| Formula | Theory | Remark | Result |
|---|---|---|---|
| vertical SnSe/SnSe2 heterostructure of monolayers | r2SCAN+rVV10 with HSE06 band edges | unreliable, as it has next to no gap; this method failed a lab check: barrier for holes | valence band lineup (SnSe2 measured from SnSe) -1.27 eV |
| vertical MoTe2/MoxW1−xTe2 (x = 0.25) heterostructure of monolayers | r2SCAN+rVV10 with HSE06 band edges | this method failed a lab check: barrier for holes | valence band lineup (Mo0.25W0.75Te2 measured from MoTe2) 0.270 eV |
| vertical PtSSe/HfSSe heterostructure of monolayers | r2SCAN+rVV10 with HSE06 band edges | this method failed a lab check: barrier for holes | valence band lineup (HfSSe measured from PtSSe) -0.158 eV |
| Bi2Se3 on MoTe2 | r2SCAN+rVV10 with HSE06 band edges | unreliable, as it has next to no gap; this method failed a lab check: barrier for holes | valence band lineup (MoTe2 measured from Bi2Se3) 1.12 eV |
| WTe2 on HfSSe | r2SCAN+rVV10 with HSE06 band edges | unreliable, as it has next to no gap; this method failed a lab check: barrier for holes | valence band lineup (HfSSe measured from WTe2) -1.37 eV |
| vertical ScOBr/ZrSeS heterostructure of monolayers | r2SCAN+rVV10 with HSE06 band edges | this method failed a lab check: barrier for holes | valence band lineup (ZrSeS measured from ScOBr) 1.82 eV |
| vertical MoSTe/PtSe2 heterostructure of monolayers | r2SCAN+rVV10 with HSE06 band edges | this method failed a lab check: barrier for holes | valence band lineup (PtSe2 measured from MoSTe) -0.906 eV |
| PtSeS on Mo0.25W0.75S2 | r2SCAN+rVV10 with HSE06 band edges | this method failed a lab check: barrier for holes | valence band lineup (Mo0.25W0.75S2 measured from PtSeS) 0.747 eV |
| vertical CH/PtTeSe heterostructure of monolayers | r2SCAN+rVV10 with HSE06 band edges | this method failed a lab check: barrier for holes | valence band lineup (PtTeSe measured from CH) -0.189 eV |
| vertical PdSe2/HfS2 heterostructure of monolayers | r2SCAN+rVV10 with HSE06 band edges | this method failed a lab check: barrier for holes | valence band lineup (HfS2 measured from PdSe2) -0.839 eV |
| WSi2N4 on ZrS3 | r2SCAN+rVV10 with HSE06 band edges | this method failed a lab check: barrier for holes | valence band lineup (ZrS3 measured from WSi2N4) -0.916 eV |
| Mo0.25W0.75Te2 on In2Se3-oct | r2SCAN+rVV10 with HSE06 band edges | unreliable, as it has next to no gap; this method failed a lab check: barrier for holes | valence band lineup (In2Se3-oct measured from Mo0.25W0.75Te2) -1.77 eV |
| vertical MoSTe/HfNBr heterostructure of monolayers | r2SCAN+rVV10 with HSE06 band edges | this method failed a lab check: barrier for holes | valence band lineup (HfNBr measured from MoSTe) -2.29 eV |
| vertical CdBr2/GeSe heterostructure of monolayers | r2SCAN+rVV10 with HSE06 band edges | this method failed a lab check: barrier for holes | valence band lineup (GeSe measured from CdBr2) 2.93 eV |
| vertical WSSe/PtSTe heterostructure of monolayers | r2SCAN+rVV10 with HSE06 band edges | this method failed a lab check: barrier for holes | valence band lineup (PtSTe measured from WSSe) 0.256 eV |
| vertical PbI2/HfSe3 heterostructure of monolayers | r2SCAN+rVV10 with HSE06 band edges | this method failed a lab check: barrier for holes | valence band lineup (HfSe3 measured from PbI2) 1.11 eV |